CaY3Mg6 (P21/m)
functional: r²SCAN
modulus of rigidity (G): 22.9 GPa
Young's modulus: 57.4 GPa
Poisson ratio (ν): 0.25
density ρ: 2.76 g/cm³
bulk modulus (K): 38.5 GPa
universal anisotropic index: 2.3

V4InC3 (P63/mmc)
functional: r²SCAN
shortest V–C distance: 1.99 angstrom
shortest V–In distance: 2.91 angstrom

Cs2ZrSb2 (#72)
functional: r²SCAN+rVV10 shifted to the HSE06 gap
n_∞: 2.81
electronic part of the relative permittivity (ε_el): 7.89
refractive index at a wavelength of 589 nm: 2.56
long-wavelength birefringence: 1.003
Δn(589 nm): 0.263
threshold energy for direct absorption of 1 per micrometer: 0.87 eV

Ti2Ag (#63)
functional: r²SCAN
number of electrons in occupied 3d states per Ti atom: 2.9
normalized first moment of the occupied Ti 3d projected density of states about E_F: -1.23 eV
number of electrons in occupied 4d states per Ag atom: 9.8
normalized first moment of the occupied Ag 4d projected density of states about E_F: -5.30 eV

CoNi2PdN (#123)
functional: r²SCAN
wavelength at the reflectance minimum: 410 nm
reflectance R(λ_dip): 38 %

Zr2FeIr (#225)
functional: r²SCAN
elastic stiffness C11: 265 GPa
elastic stiffness C12: 120 GPa
elastic stiffness C44: 54.7 GPa

Sc2CoZn (Fm-3m)
functional: r²SCAN
N_3d(E_F) of Sc in states/(eV·Sc atom): 0.65
N_3d(E_F) of Co in states/(eV·Co atom): 0.22
N_3d(E_F) of Zn in states/(eV·Zn atom): 0.016

C8H5Cl2NO (#14)
functional: r²SCAN+rVV10
formation energy: -0.2 eV/atom

Rb3CuO2 (#14)
functional: r²SCAN
formation energy: -1.1 eV/atom

Hf2CoGe (#38)
functional: r²SCAN
absolute local spin moment on Co including SOC: 1.24 μB

Pd12Cu3Al (#123)
functional: r²SCAN
electronic density of states at the Fermi level N(E_F): 1.05 per eV per atom

K2HgNpCl6 (R3)
functional: r²SCAN+rVV10 shifted to the HSE06 gap
theoretical offset of the absorption onset above the band gap: 0.05 eV
threshold energy for direct absorption of 10 per micrometer: 3.75 eV
589 nm absorption coefficient due to k-conserving transitions: 0.00 per μm
limiting efficiency of a 0.5-micrometre-thick solar cell based on the direct absorption spectrum: 6.9 %